transition-state theory on r2SCAN+rVV10 run on methyl-terminated amorphous SiO2 with residual OH (2.8 Si-CH3 and 1.4 OH per nm²), a model of SiOCH, reaction O-H* + RuCpEt(CO)2 → O-RuEt(CO)2* + CpH (RuCpEt(CO)2 = dicarbonyl(cyclopentadienyl)(ethyl)ruthenium) at a full inhibitor layer of acetic acid (bound by AcOH + OH* → C2H3O2* + H2O; 0.7 per nm²), at a gas pressure of 10 Pa, in a 1.45 nm² simulation cell (remark: not checked against measurements; one patch of a glass that a learned potential made; the slab may have a lower form; with estimated vibrations) finished: log10 of the net rate per site in s⁻¹, ignoring competing reactions (150 °C) = -19.4, log10 of the net rate per site in s⁻¹, ignoring competing reactions (250 °C) = -15.0, log10 of the net rate per site in s⁻¹, ignoring competing reactions (350 °C) = -12.1
transition-state theory on r2SCAN+rVV10 run on amorphous HfO2 with 6.7 OH per nm², reaction Hf(NMe2)4 → HfC8H24N4(H)* (in which the surface's O-H bond parts, with what it took from the surface in brackets; Hf(NMe2)4 = tetrakis(dimethylamido)hafnium) at a full inhibitor layer of butylphosphonic acid (bound by BuPO3H2 + OH* → PC4H10O3* + H2O; 3.3 per nm²), 1.19 nm² cell, gas at 10 Pa (remark: not checked against measurements; a product has no bond to the surface, and might desorb; an unconfirmed saddle; one patch of a glass that a learned potential made; the product can fall back, so it assumes a further step that takes 1 s; with estimated vibrations) finished: log10 of the net rate per site in s⁻¹, ignoring competing reactions (150 °C) = -24.8, log10 of the net rate per site in s⁻¹, ignoring competing reactions (250 °C) = -24.0, log10 of the net rate per site in s⁻¹, ignoring competing reactions (350 °C) = -23.5
transition-state theory on optB88-vdW//r2SCAN+rVV10 run on a-Al2O3 with an OH site density of 7.2 sites/nm², reaction [C4H9O3P]H* + HfCl4 → [C4H9O3P]HfCl3* + HCl at a full inhibitor layer of butylphosphonic acid (bound by BuPO3H2 + OH* → PC4H10O3* + H2O; 5.4 per nm²), at a gas pressure of 10 Pa, in a 1.11 nm² simulation cell (remark: not checked against measurements; a product has no bond to the surface, and might desorb; from a constrained structure, not a true saddle; one patch of a glass that a learned potential made; other bonds change too; the reference layer relaxed to a lower form; the slab has a lower form; the top may be a constrained point on the way into the layer; with estimated vibrations) finished: log10 of the net rate per site in s⁻¹, ignoring competing reactions (150 °C) = -3.3, log10 of the net rate per site in s⁻¹, ignoring competing reactions (250 °C) = -2.7, log10 of the net rate per site in s⁻¹, ignoring competing reactions (350 °C) = -2.3
transition-state theory on rev-vdW-DF2//r2SCAN+rVV10 run on amorphous Si3N4, surface groups: 4.3 NH2/nm² + 4.3 NH/nm², reaction [C2H2N3]* + Mo(CO)6 → [C2H2N3]Mo(CO)5* + CO at a full inhibitor layer of 1,2,4-triazole (bound by triazole + NH2* → C2H2N3* + NH3; 3.4 per nm²), at a gas pressure of 10 Pa, in a 1.16 nm² simulation cell (remark: not checked against measurements; its edge-sharing tetrahedra may be unusually reactive; one patch of a glass that a learned potential made; the slab has a lower form; with estimated vibrations) finished: log10 of the net rate per site in s⁻¹, ignoring competing reactions (150 °C) = -9.4, log10 of the net rate per site in s⁻¹, ignoring competing reactions (250 °C) = -7.6, log10 of the net rate per site in s⁻¹, ignoring competing reactions (350 °C) = -6.2
transition-state theory on rev-vdW-DF2//r2SCAN+rVV10 run on bare tungsten(110), reaction Mo(CO)6 → Mo(CO)5* + CO* at a full inhibitor layer of trimethoxy(propyl)silane (bound by Si(nPr)(OMe)3 → SiC5H13O2* + CH2O* + ½ H2; 2.0 per nm²), less one molecule per cell,, at a gas pressure of 10 Pa, in a 1.48 nm² simulation cell (remark: not checked against measurements; from a constrained structure, not a true saddle; the reference layer relaxed to a lower form; with estimated vibrations) finished: log10 of the net rate per site in s⁻¹, ignoring competing reactions (150 °C) = 4.2, log10 of the net rate per site in s⁻¹, ignoring competing reactions (250 °C) = 4.2, log10 of the net rate per site in s⁻¹, ignoring competing reactions (350 °C) = 4.1
transition-state theory on r2SCAN+rVV10 run on bare ruthenium(0001), reaction [C4H9S]* + AlCl3 → Cl* + [C4H9S]AlCl2 at a full inhibitor layer of butanethiol (bound by BuSH → C4H9S* + ½ H2; 5.7 per nm²), at a gas pressure of 10 Pa, in a 1.57 nm² simulation cell (remark: not checked against measurements; from a constrained structure, not a true saddle; the separated products may be too high; the top may be a constrained point on the way into the layer; with estimated vibrations) finished: log10 of the net rate per site in s⁻¹, ignoring competing reactions (150 °C) = -16.7, log10 of the net rate per site in s⁻¹, ignoring competing reactions (250 °C) = -13.4, log10 of the net rate per site in s⁻¹, ignoring competing reactions (350 °C) = -11.2
transition-state theory on r2SCAN+rVV10 run on m-ZrO2(-111) hydroxylated with 4.5 bridging OH nm⁻², reaction O-H* + Ru(EtCp)2 → O-Ru(EtCp)* + EtCpH (Ru(EtCp)2 = bis(ethylcyclopentadienyl)ruthenium) at a full inhibitor layer of butanethiol (bound by BuSH + OH* → C4H9S* + H2O; 3.0 per nm²), at a gas pressure of 10 Pa, in a 1.33 nm² simulation cell (remark: not checked against measurements; from a constrained structure, not a true saddle; other bonds change too; with estimated vibrations) finished: log10 of the net rate per site in s⁻¹, ignoring competing reactions (150 °C) = -35.2, log10 of the net rate per site in s⁻¹, ignoring competing reactions (250 °C) = -28.8, log10 of the net rate per site in s⁻¹, ignoring competing reactions (350 °C) = -24.5
transition-state theory on optB88-vdW//r2SCAN+rVV10 run on bare TiN(100) slab, reaction C2H5O* + H2O → EtOH + OH* at a full inhibitor layer of ethanol (bound by EtOH → C2H5O* + ½ H2; 6.7 per nm²), at a gas pressure of 10 Pa, in a 1.78 nm² simulation cell (remark: r2SCAN+rVV10 missed its lab check on layers' densities and losses; the reference surface relaxed to a lower form) finished: log10 of the net rate per site in s⁻¹, ignoring competing reactions (150 °C) = -0.9, log10 of the net rate per site in s⁻¹, ignoring competing reactions (250 °C) = 0.4, log10 of the net rate per site in s⁻¹, ignoring competing reactions (350 °C) = 1.2, log10 of the net rate per site in s⁻¹, ignoring competing reactions (450 °C) = 1.8